Computed values

cubic TaMn (space group #221) by r²SCAN => calculated density 13.87 g/cm3, signed distance to the hull of all other phases (positive above) -50 meV atom⁻¹, atomisation energy per atom 5.72 eV/atom, DOS(E_F) 0.22 per eV per atom
rhombohedral Pd3Te2Se6 (space group #148) by r²SCAN => calculated density 6.75 g/cm3, signed distance to the hull of all other phases (positive above) 64 meV atom⁻¹, atomisation energy per atom 3.12 eV/atom, DOS(E_F) 0.58 per eV per atom